DFT results

orthorhombic W$_{3}$TaSi$_{8}$ (Pmmm, #47), +2% biaxial strain parallel to (001) by PBE → calculated band-gap energy 0.00 eV
HfSnSi2O8 (P2), -1% biaxial strain in the (010) plane by PET-OMAD-S (machine-learned potential) → energy relative to the unstrained structure 1.748 meV atom⁻¹, mean in-plane normal stress in the tension-positive convention -2.559 GPa
tetragonal GaFe$_{3}$Mn$_{3}$Ge (P4mm, #99) by MACE-MPA-0 (machine-learned potential) → elastic constant C$_{44}$ 103.0 GPa
HfZr3O8 (Pmm2), +2% uniaxial strain along [010] by PBEsol → calculated band-gap energy 4.00 eV
CsCuVN2 (P-4m2, tetragonal), with the lattice vectors of RbCuVN2 by PBEsol (remark: doubtful) → largest local spin magnetic moment μ$_{spin}$ 0.333 μ_B
trigonal MoPtSe$_{2}$Te$_{2}$ (P3m1, #156) by PBEsol → D(E) averaged from about 0.2 eV below to about 0.2 eV above E$_{F}$ 0.522 states/eV per atom
orthorhombic AlCu$_{6}$Ge (Pmm2, #25), +2% biaxial strain parallel to (100) by r2SCAN → cell volume per atom 12.5 Å³/atom
hexagonal MoP (P6$_{3}$/mmc, #194), -1.5% biaxial strain parallel to (10$\bar{1}$0) by PET-MAD-S 1.6 (machine-learned potential) → energy relative to the unstrained structure 9.906 meV atom⁻¹, mean in-plane normal stress in the tension-positive convention -7.439 GPa